Calculated properties

The (103) facet of AuBaGa$_{2}$Ge [#107] was studied in r2SCAN (remark: on the GaGe side of (103), O next to Ba, H to Ba and Ge), where its r2SCAN H$_{2}$O* dissociation barrier equals 0.47 eV and its E$_{TS}$ for H$_{2}$O dissociation in r2SCAN equals -0.258 eV.
Within r2SCAN, the (010) facet of Ge$_{2}$Hf$_{5}$Si$_{2}$ [#62] (remark: on (010), O next to Hf, H to Ge and Hf) is found to have a r2SCAN H$_{2}$O* dissociation barrier of 0.29 eV, an E$_{TS}$ for H$_{2}$O dissociation in r2SCAN of -0.905 eV and a r2SCAN dissociative adsorption energy of H$_{2}$O (adjacent fragments) of -2.24 eV.
The (201) surface of Pd8Si2P [C2/m] was studied in r2SCAN (remark: on (201), next to Pd), where its r2SCAN H$_{2}$O* dissociation barrier equals 1.34 eV, its H$_{2}$O dissociation barrier starting from the gas-phase molecule at the r2SCAN level equals 0.87 eV, its r2SCAN dissociative adsorption energy of H$_{2}$O (adjacent fragments) equals 0.25 eV and its E$_{TS}$ for H$_{2}$O dissociation in r2SCAN equals 0.872 eV.
Within r2SCAN, the (221) facet of Ga$_{3}$Mn$_{5}$ [#65] (remark: on the first side of (221), next to Mn) is found to have a r2SCAN H$_{2}$O* dissociation barrier of 0.65 eV, a H$_{2}$O dissociation barrier starting from the gas-phase molecule at the r2SCAN level of 0.11 eV, a r2SCAN dissociative adsorption energy of H$_{2}$O (adjacent fragments) of -2.08 eV and an E$_{TS}$ for H$_{2}$O dissociation in r2SCAN of 0.113 eV.
The (310) facet of rock-salt titanium carbide was studied in r2SCAN (remark: on (310), O next to Ti, H to C and Ti), where its r2SCAN H$_{2}$O* dissociation barrier equals 0.17 eV and its E$_{TS}$ for H$_{2}$O dissociation in r2SCAN equals -0.936 eV.
The (111) surface of La3Ru8B6 [Fmmm] was studied in r2SCAN (remark: on (111), next to La and Ru), where its r2SCAN H$_{2}$O* dissociation barrier equals 0.05 eV, its E$_{TS}$ for H$_{2}$O dissociation in r2SCAN equals -0.85 eV and its r2SCAN dissociative adsorption energy of H$_{2}$O (adjacent fragments) equals -2.30 eV.
The (021) facet of zirconium digermanide [#63] was studied in r2SCAN (remark: on (021), O next to Zr, H to Ge), where its r2SCAN H$_{2}$O* dissociation barrier equals 0.51 eV, its r2SCAN dissociative adsorption energy of H$_{2}$O (adjacent fragments) equals -0.65 eV and its E$_{TS}$ for H$_{2}$O dissociation in r2SCAN equals -0.116 eV.
The (112) facet of B$_{4}$Co$_{2}$Ta [#71] was studied in r2SCAN (remark: on (112), O next to Ta, H to B and Ta), where its r2SCAN H$_{2}$O* dissociation barrier equals 0.74 eV, its r2SCAN dissociative adsorption energy of H$_{2}$O (adjacent fragments) equals -1.15 eV and its E$_{TS}$ for H$_{2}$O dissociation in r2SCAN equals -0.245 eV.
Within r2SCAN, the (110) facet of B2 CoSc (remark: on (110), nearest to Co and Sc) is found to have a r2SCAN H$_{2}$O* dissociation barrier of 0.18 eV, a r2SCAN dissociative adsorption energy of H$_{2}$O (adjacent fragments) of -3.34 eV and an E$_{TS}$ for H$_{2}$O dissociation in r2SCAN of -0.785 eV.
The (110) surface of MoSi2-type Hf2Cu [I4/mmm] was studied in r2SCAN (remark: on (110), O nearest to Hf, H to Cu), where its r2SCAN H$_{2}$O* dissociation barrier equals 0.09 eV and its E$_{TS}$ for H$_{2}$O dissociation in r2SCAN equals -1.012 eV.
Within r2SCAN, the (110) facet of GaTi$_{2}$W [#225] (remark: on (110), next to Ti) is found to have a r2SCAN H$_{2}$O* dissociation barrier of 0.44 eV and an E$_{TS}$ for H$_{2}$O dissociation in r2SCAN of -0.464 eV.
The (001) facet of Cu$_{3}$Zr$_{4}$ [#139] was studied in r2SCAN (remark: on the Zr side of (001), nearest to Zr), where its r2SCAN H$_{2}$O* dissociation barrier equals 0.12 eV and its E$_{TS}$ for H$_{2}$O dissociation in r2SCAN equals -0.847 eV.
Within r2SCAN, the (010) facet of FePd$_{5}$ [#65] (remark: on (010), nearest to Pd) is found to have a r2SCAN H$_{2}$O* dissociation barrier of 0.97 eV, a H$_{2}$O dissociation barrier starting from the gas-phase molecule at the r2SCAN level of 0.59 eV, a r2SCAN dissociative adsorption energy of H$_{2}$O (adjacent fragments) of 0.07 eV and an E$_{TS}$ for H$_{2}$O dissociation in r2SCAN of 0.592 eV.
Within r2SCAN, the (100) surface of Ti3InN [Pm-3m] (remark: on the Ti2N side of (100), nearest to Ti) is found to have a r2SCAN H$_{2}$O* dissociation barrier of 0.31 eV and an E$_{TS}$ for H$_{2}$O dissociation in r2SCAN of -0.342 eV.
Within r2SCAN, the (10$\bar{2}$) facet of Pd$_{5}$Se$_{4}$ [#14] (remark: on (10−2), O next to Pd, H to Se) is found to have a r2SCAN H$_{2}$O* dissociation barrier of 1.69 eV, a H$_{2}$O dissociation barrier starting from the gas-phase molecule at the r2SCAN level of 1.22 eV, a r2SCAN dissociative adsorption energy of H$_{2}$O (adjacent fragments) of 1.10 eV and an E$_{TS}$ for H$_{2}$O dissociation in r2SCAN of 1.216 eV.
The (010) facet of HfNTi$_{3}$ [#31] was studied in r2SCAN (remark: on (010), O next to Hf and Ti, H to Ti), where its r2SCAN H$_{2}$O* dissociation barrier equals 0.12 eV, its r2SCAN dissociative adsorption energy of H$_{2}$O (adjacent fragments) equals -3.76 eV and its E$_{TS}$ for H$_{2}$O dissociation in r2SCAN equals -1.052 eV.
Within r2SCAN, the (110) facet of Al$_{4}$FeIr$_{3}$ [#123] (remark: on (110), O next to Al and Fe, H to Ir) is found to have a r2SCAN H$_{2}$O* dissociation barrier of 0.66 eV, a r2SCAN dissociative adsorption energy of H$_{2}$O (adjacent fragments) of -1.93 eV and an E$_{TS}$ for H$_{2}$O dissociation in r2SCAN of -0.099 eV.
Within r2SCAN, the (012) facet of B$_{4}$MoTa$_{2}$Ti$_{3}$ [#10] (remark: on (012), O next to Ta and Ti, H to B and Ta) is found to have a r2SCAN H$_{2}$O* dissociation barrier of 0.11 eV and an E$_{TS}$ for H$_{2}$O dissociation in r2SCAN of -1.059 eV.
Within r2SCAN, the (11-21) surface of NbGe2 [P6222] (remark: on (11−21), O next to Nb, H to Ge and Nb) is found to have a r2SCAN H$_{2}$O* dissociation barrier of 0.84 eV, a r2SCAN dissociative adsorption energy of H$_{2}$O (adjacent fragments) of -0.97 eV and an E$_{TS}$ for H$_{2}$O dissociation in r2SCAN of -0.103 eV.
Within r2SCAN, the (100) facet of maslovite (BiPtTe) (remark: on (100), O next to Bi, H to Pt) is found to have a r2SCAN H$_{2}$O* dissociation barrier of 1.17 eV, a H$_{2}$O dissociation barrier starting from the gas-phase molecule at the r2SCAN level of 0.94 eV, a r2SCAN dissociative adsorption energy of H$_{2}$O (adjacent fragments) of 0.66 eV and an E$_{TS}$ for H$_{2}$O dissociation in r2SCAN of 0.937 eV.
Within r2SCAN, the (121) facet of Co$_{4}$Ir [#87] (remark: on (121), O next to Co, H to Co and Ir) is found to have a r2SCAN H$_{2}$O* dissociation barrier of 0.73 eV, a H$_{2}$O dissociation barrier starting from the gas-phase molecule at the r2SCAN level of 0.28 eV and an E$_{TS}$ for H$_{2}$O dissociation in r2SCAN of 0.28 eV.
The (01-12) surface of Sr2NiRh3 [R-3m] was studied in r2SCAN (remark: on (01−12), O next to Sr, H to Rh and Sr), where its r2SCAN H$_{2}$O* dissociation barrier equals 0.06 eV and its E$_{TS}$ for H$_{2}$O dissociation in r2SCAN equals -0.885 eV.
Within r2SCAN, the (11-20) surface of Zr3Ru4In [R-3m] (remark: on (11−20), O next to Zr, H to Ru and Zr) is found to have a r2SCAN H$_{2}$O* dissociation barrier of 0.36 eV and an E$_{TS}$ for H$_{2}$O dissociation in r2SCAN of -0.51 eV.
Within r2SCAN, the (10-10) surface of LuNi5 [P6/mmm] (remark: on the LuNi side of (10−10), O nearest to Lu, H to Ni) is found to have a r2SCAN H$_{2}$O* dissociation barrier of 0.11 eV and an E$_{TS}$ for H$_{2}$O dissociation in r2SCAN of -0.776 eV.